Formula & Symmetry & Theory & Volume [Å³/atom] \\
\hline
YO (yttrium(II) oxide) & P-3m1 & DFT-r2SCAN & 18.9 \\
Th2AlC & P6_3/mmc & DFT-r2SCAN & 24.3 \\